First-principles data

Task: estimate the phonons alone in r2SCAN, at 300 K result for AlZn$_2$Lu [Fm$\bar{3}$m].
Answer: mean free path of electrons at 300 K in r2SCAN 12.1 nm

Task: estimate the phonons alone in r2SCAN, at 300 K result for Th$_2$GeAs [R$\bar{3}$m].
Answer: mean free path of electrons at 300 K in r2SCAN 9.6 nm

Task: estimate the phonons alone in r2SCAN, at 300 K result for Ca [P6$_3$/mmc].
Answer: mean free path of electrons at 300 K in r2SCAN 20.6 nm

Task: estimate the phonons alone in r2SCAN, at 300 K result for CuPd$_2$LiH [P4/mmm].
Answer: mean free path of electrons at 300 K in r2SCAN 19.9 nm

Task: estimate the phonons alone in r2SCAN, at 300 K result for LaNiAsH2 [P-6m2].
Answer: mean free path of electrons at 300 K in r2SCAN 17.8 nm

Q: What does phonons alone in r2SCAN, at 300 K give for Ba$_3$KGe$_4$ [Pmm2]?
A: The mean free path of electrons at 300 K in r2SCAN is 5.7 nm.

Task: estimate the phonons alone in r2SCAN, at 300 K result for TaInS$_2$ [P$\bar{6}$m2].
Answer: mean free path of electrons at 300 K in r2SCAN 6.1 nm

Q: What does phonons alone in r2SCAN, at 300 K give for Al$_3$Be$_2$CoTh$_3$ [P$\bar{6}$2m]?
A: The mean free path of electrons at 300 K in r2SCAN is 2.5 nm.

Q: What does phonons alone in r2SCAN, at 300 K give for BiAu$_2$AgMg$_4$ [P4/mmm]?
A: The mean free path of electrons at 300 K in r2SCAN is 10.0 nm.

Q: What does phonons alone in r2SCAN, at 300 K give for Au$_3$MgLi$_2$ [P4/mmm]?
A: The mean free path of electrons at 300 K in r2SCAN is 13.5 nm.

Task: estimate the phonons alone in r2SCAN, at 300 K result for Pd4AuTl3Se2 [I4/mmm].
Answer: mean free path of electrons at 300 K in r2SCAN 3.3 nm

Task: estimate the phonons alone in r2SCAN, at 300 K result for LaZnGa3 [I-4m2].
Answer: mean free path of electrons at 300 K in r2SCAN 9.3 nm